Rb5SbS4Br2 (Amm2) / r²SCAN+rVV10 / calculated smallest valence-to-conduction band separation at the same k-point: 2.80 eV / calculated band-gap energy (incl. SOC): 2.74 eV
Sn$_2$SeS$_3$ (R-3m) / r²SCAN+rVV10 shifted to the HSE06 gap / ordinary refractive index at 589 nm: 2.95 / RI at 589 nm (along c): 2.76
(O$_2$)Zn$_2$F$_6$ (P2/c) / r²SCAN+rVV10 / principal EFG component V$_{zz}$ at the Zn site: 1.80 ×10²¹ V/m² / Zn-site field-gradient asymmetry parameter: 0.97 / magnitude of C$_Q$(Zn): 5.30 MHz / highest nuclear quadrupole resonance frequency of zinc: 1.41 MHz / principal EFG component V$_{zz}$ at the O site: -15.0 ×10²¹ V/m² / O-site field-gradient asymmetry parameter: 0.37
HoP5 (P21/m) / r2SCAN meta-GGA / number of electrons in occupied 5d states per Ho atom: 1.9 / centre of gravity of the occupied Ho 5d states with respect to the top of the valence band: -2.88 eV / number of electrons in occupied 3p states per P atom: 3.5 / centre of gravity of the occupied P 3p states with respect to the top of the valence band: -3.84 eV
BaZn(BO$_3$)F (P-6) / r2SCAN meta-GGA / B$_0$: 92 GPa
RbCaBiI$_6$ (P312) / r²SCAN+rVV10 shifted to the HSE06 gap / static refractive index n(0): 2.10 / electronic contribution to the dielectric constant: 4.39 / optical constant n at 589 nm: 2.23 / birefringence in the long-wavelength limit: 0.017 / birefringence value (Δn) at λ = 589 nm: 0.028 / constringence: 10
K$_2$Pt(CN)$_4$ (Pccn) / r2SCAN meta-GGA / non-SOC r2SCAN band gap: 2.39 eV
Y$_2$AgAu$_3$ (P4mm) / r2SCAN meta-GGA / average Bader charge of Y: 1.78 e / average Bader charge of Ag: -0.50 e / average Bader charge of Au: -1.02 e
Ba$_2$AgAu$_3$Al$_4$ (P-4m2) / r2SCAN meta-GGA / shear modulus G: 21.2 GPa / Young's modulus of elasticity: 57.6 GPa / negative ratio of transverse to axial strain: 0.36 / density: 7.87 g/cm³ / B: 69.5 GPa / universal anisotropy index (5G_V/G$_R$ + K$_V$/K$_R$ − 6): 1.3
CsZn4SbO7 (P6_3mc) / r2SCAN meta-GGA / distance to the convex hull: 0.0 meV per atom / atomization energy per atom: 3.90 eV atom⁻¹ / density: 6.27 g/cm³ / DFT+SOC formation energy: -1.668 eV atom⁻¹
Be$_4$B (P4/nmm) / r2SCAN meta-GGA / lightness in the CIE L*a*b* color space: 69 / redness (a*): 11 / CIELAB yellow-blue coordinate b*: 5 / CIELAB chroma C*: 12
Y3Ni2Ga7 (Cmmm) / r2SCAN meta-GGA / number of electrons in occupied 4d states per Y atom: 2.1 / mean energy of the filled yttrium 4d states measured from the Fermi level: -2.39 eV / number of electrons in occupied 3d states per Ni atom: 8.8 / mean energy of the filled nickel 3d states measured from the Fermi level: -2.16 eV / number of electrons in occupied 4s states per Ga atom: 1.1 / mean energy of the filled gallium 4s states measured from the Fermi level: -6.45 eV
AgZn2GaSe4 (Pm) / r2SCAN meta-GGA / lightness in the CIE L*a*b* color space: 56 / redness (a*): -1 / CIELAB yellow-blue coordinate b*: -4 / CIELAB chroma C*: 4
K$_2$Mn$_2$(P$_2$O$_7$)F$_2$ (Pbcn) / r²SCAN+U / energy separation to the next valence band of the same spin: 0.00 eV
Cs$_3$KCd$_2$F$_9$ (P-3m1) / r2SCAN meta-GGA (remark: metallic, and in good metals electrons carry most of the heat) / B/G ratio: 2.31 / longitudinal speed of sound: 3.79 km/s / transverse speed of sound: 1.99 km/s / average speed of sound: 2.22 km/s / θ$_D$: 247 K / glass limit of κ$_{lat}$: 0.60 W m⁻¹ K⁻¹
ZrNi$_3$Si$_2$ (P6/mmm) / r2SCAN meta-GGA / worst-axis resistivity scaling figure of merit ρ$_0$ × λ: 28.8 ×10⁻¹⁶ Ω m² / transport spin polarization: -14 %
SrRuZn2Ga (P4/mmm) / r2SCAN meta-GGA / atomic volume: 22 Å^3/atom
Cu$_2$Fe$_3$Ti(PO$_4$)$_6$ (P1) / r²SCAN+U / unscreened plasma frequency: 0.39 eV / Fermi velocity v$_F$ (rms): 0.88 ×10⁵ m/s / ρ$_{0λ}$ product: 302 ×10⁻¹⁶ Ω m² / lowest free-carrier plasma energy: 0.28 eV / largest principal plasma frequency: 0.49 eV / electrical resistivity times electron mean free path (ρ·λ) for transport along the best axis: 206 ×10⁻¹⁶ Ω m²
Ba4AuAsO (Cmcm) / HSE06 hybrid DFT / calculated VBM–CBM gap: 0.0 eV
GeAsTe$_3$ (P-31m) / r²SCAN+rVV10 / number of electrons in occupied 4s states per Ge atom: 1.4 / centre of gravity of the occupied Ge 4s states with respect to the top of the valence band: -9.77 eV / number of electrons in occupied 4p states per Ge atom: 2.6 / centre of gravity of the occupied Ge 4p states with respect to the top of the valence band: -4.92 eV / number of electrons in occupied 4s states per As atom: 2.0 / centre of gravity of the occupied As 4s states with respect to the top of the valence band: -10.72 eV
Ca6BiO8 (Fm-3m) / r2SCAN meta-GGA / unscreened plasma frequency: 1.42 eV / Fermi velocity v$_F$ (rms): 2.33 ×10⁵ m/s / ρ$_{0λ}$ product: 60.5 ×10⁻¹⁶ Ω m² / transport spin polarization: -19 %
Na3AlF6 (Immm) / r2SCAN meta-GGA / pressure derivative of the band gap: 86.2 meV/GPa / calculated dE_g/d ln V: -3.88 eV / calculated change in the smallest direct energy gap per unit volumetric strain: -3.88 eV / B: 45.1 GPa
Mg3Si2 (P4/mbm) / r2SCAN meta-GGA / principal EFG component V$_{zz}$ at the Si site: 1.18 ×10²¹ V/m² / Si-site field-gradient asymmetry parameter: 0.75
Rb$_2$YUSe$_4$ (P2/m) / r²SCAN+rVV10 / on-site magnetic moment m_U: 2.67 Bohr magnetons